[r2SCAN] Nb4SiB [P4/mcc, tetragonal]: B-site Vzz = 1.24 ×10²¹ V/m², boron electric field gradient (EFG) asymmetry parameter = 0.00, absolute value of the nuclear quadrupole coupling constant of boron = 1.22 MHz, max. NQR freq. (B) = 0.608 MHz
[r²SCAN+U+rVV10] manganese(II) bromide (MnBr2) [P-3m1, trigonal]: Mn-site Vzz = 0.31 ×10²¹ V/m², manganese electric field gradient (EFG) asymmetry parameter = 0.00, absolute value of the nuclear quadrupole coupling constant of manganese = 2.49 MHz, max. NQR freq. (Mn) = 0.746 MHz, Br-site Vzz = -3.24 ×10²¹ V/m², bromine electric field gradient (EFG) asymmetry parameter = 0.00